Computed values

α-Al2O3 in R-3c, Cr on Al's site, charge -1, 4 unpaired electrons | GGA-PBEsol | d(Cr–O) for the 2 closest O atoms: 1.96 Å | Cr–O distance (3rd nearest O atom): 2.06 Å | distance between Cr and its 4th closest O neighbour: 2.08 Å | distance between Cr and its 5th closest O neighbour: 2.09 Å | distance between Cr and its 6th closest O neighbour: 2.24 Å
cassiterite (SnO₂), Cr_Sn, charge q = 0, 2S = 2 | GGA-PBEsol | d(Cr–O) for the 2 closest O atoms: 1.93 Å | interatomic distance r(Cr–O) to the 3rd through 6th closest O atoms: 1.95 Å